DFT results

crystal; symmetry; case; method; remark; result
Sn on Se's site in free-standing monolayer 2H-MoSe2; -; -; hybrid DFT (HSE06); such values missed their lab check; "trap level E_t − E_v (0/1+) 0.19 eV; trap depth E_c − E_t (0/1+) 1.78 eV; CTL (+1/0) w.r.t. vacuum -5.53 eV; trap level E_t − E_v (1-/0) 1.31 eV; trap depth E_c − E_t (1-/0) 0.66 eV; CTL (0/-1) w.r.t. vacuum -4.41 eV"
4H-SiC; P63mc; Ba on Si's site, on the 2a site with 4 C neighbours at a mean 1.88 Å; DD-RSH-CAM; -; "trap level E_t − E_v (1+/2+) 0.70 eV; trap depth E_c − E_t (1+/2+) 2.64 eV; trap level E_t − E_v (0/1+) 1.25 eV; trap depth E_c − E_t (0/1+) 2.09 eV; trap level E_t − E_v (1-/0) 1.62 eV; trap depth E_c − E_t (1-/0) 1.72 eV"
m-hafnium(IV) oxide; -; Cu substituting for Hf (Cu_Hf), total spin moment of 2 μB in the -1 charge state and 1 μB in the -2 charge state, with a metastable structure in the -2 charge state; DD-r2SCAN; the spin is unsure; "trap level E_t − E_v (2-/1-) 2.15 eV; trap depth E_c − E_t (2-/1-) 4.43 eV"
C substituting for S in free-standing monolayer 1T-SnS2; -; -; dielectric-dependent range-separated hybrid r2SCAN; "the same atoms are lower as another defect; such values missed their lab check"; "trap level E_t − E_v (0/1+) 2.02 eV; trap depth E_c − E_t (0/1+) 1.56 eV; CTL (+1/0) w.r.t. vacuum -6.00 eV"
isolated Ga atom dissolved interstitially in a-C:H (H atomic fraction 36%); -; energetically preferred site of each cell, arithmetic mean over cells; PBEsol on r2SCAN geometries; "not checked against measurements; the glass is a bond-switching model; charge or spin leaves the guest in some cells"; trap level E_t − E_v (0/1+) 0.57 eV
cubic scandium sesquioxide; Ia-3; As interstitial (As_i); hybrid DFT (HSE06); "a lower state may be missing; the guest may have taken a host atom's site; the host's gap may be too narrow; this method missed its lab check"; "trap level E_t − E_v (3-/1+) 4.05 eV; trap depth E_c − E_t (3-/1+) 1.66 eV"
rutile SnO2; P42/mnm; Si on Sn's site, in its lowest form at each charge; hybrid DFT (HSE06); not checked against measurements; "trap level E_t − E_v (0/1+) 0.48 eV; pressure coefficient of ε(+1/0) − E_V -15 meV/GPa; pressure coefficient of E_C − ε(+1/0) 70 meV/GPa"
B-ditantalum pentoxide; -; Cr substituting for Ta (Cr_Ta); hybrid DFT (HSE06); "less sure for a partly filled d or f shell; the host's gap is unsure; this method missed its lab check"; "trap level E_t − E_v (0/1+) 1.05 eV; trap depth E_c − E_t (0/1+) 3.71 eV; trap level E_t − E_v (1-/0) 1.61 eV; trap depth E_c − E_t (1-/0) 3.15 eV; trap level E_t − E_v (2-/1-) 1.92 eV; trap depth E_c − E_t (2-/1-) 2.84 eV"
wurtzite beryllium monoxide; -; Mo substituting for Be (Mo_Be); DD-RSH-CAM; "not converged with the cell's size; less sure for a partly filled d or f shell; the host's gap may be too wide"; "trap level E_t − E_v (4-/3-) 10.19 eV; trap depth E_c − E_t (4-/3-) 1.48 eV"
monoclinic diarsenic triselenide; -; Si interstitial (Si_i); DD-RSH-CAM; "a lower state may be missing; this method missed its lab check"; "trap level E_t − E_v (0/2+) 0.91 eV; trap depth E_c − E_t (0/2+) 1.27 eV"
P-for-Te substitution in a freestanding 2H-phase WTe2 monolayer; -; -; hybrid DFT (HSE06); such values missed their lab check; "trap level E_t − E_v (0/1+) -0.04 eV; trap depth E_c − E_t (0/1+) 1.56 eV; CTL (+1/0) w.r.t. vacuum -5.03 eV; trap level E_t − E_v (1-/0) 0.52 eV; trap depth E_c − E_t (1-/0) 1.00 eV; CTL (0/-1) w.r.t. vacuum -4.47 eV"
α-quartz germanium(IV) oxide; P3121; Si interstitial (Si_i); G0W0 from r2SCAN + r2SCAN relaxation energies; "a lower state may be missing; an unsure finite-size correction; a charge may not be stable; the host's gap may be too narrow; the carriers probably lie mostly on the host's atoms; the guest may have taken a host atom's site; not converged with the cell's size; not checked against measurements"; "trap level E_t − E_v (3+/4+) 2.03 eV; trap level E_t − E_v (2+/3+) 1.86 eV"